First-principles data

[G0W0@ωB97X-D3(BJ)//ωB97X-D3(BJ)] gaseous B(vinyl)3, name: trivinylborane (remark: not checked against measurements): binding energy of occupied level 11, counted from the highest, with levels of like energy grouped = 24.0 eV, binding energy of occupied level 12, counted from the highest, with levels of like energy grouped = 24.5 eV